Compound  Symmetry  System  Theory  Remark  Result
(11-20)-oriented RhAl3 surface  P63/mmc  6.4 Å thick film  DFT (PBEsol)  doubtful  E_vac − EF 4.5 eV
KTl  P63/mmc  Pb-for-Tl substitution (site 1 of 2), 1 out of 16  DFT (r2SCAN)  doubtful  unit cell dimension c 12.23 Å; relative change in volume per atom -0.807 %
HfZr3S8  R-3m  -  rev-vdW-DF2  -  excess enthalpy over a mechanical mixture of R-3m HfS2 and R-3m ZrS2 0.572 meV per atom; directional harmonic mean hole mass ⟨1/mh*⟩⁻¹ 0.729 m_0
ZrTi2Ir2RhIn3  Amm2  -  PBEsol+DMFT  -  largest screened d-shell local moment in the paramagnetic phase 0.074 μ_B; largest unscreened (instantaneous) d-shell local moment 1.586 μ_B; quasiparticle mass enhancement 1.080
paramontroseite vanadium(IV) oxide  -  -  DFT (LDA)  -  magnetic moment per atom 0.3 μB per atom
LiBiF4  I41/a  (101) surface, 14.3 Å film  PBEsol+D3(BJ)  -  calculated smallest direct gap 4.859 eV
CsRb2Au3As2  C2/m  -  DFT (PBEsol)  -  calculated energy gap 1.1 eV
(010)-oriented ZrTi5C6 surface  C2/m  4.6 Å thick film  PET-MAD-S 1.6 (machine-learned potential)  -  E_surf 4.0 J m⁻²